Calculated properties

Ag3Br2Cl2(110) (P-1), 9.2 Å film by MACE-MPA-0 (machine-learned potential) -> surface energy 0.09 J/m^2
As2CaLaPd2(11-20) (P-3m1), 8.6 Å film by r2SCAN -> surface energy 1.22 J/m^2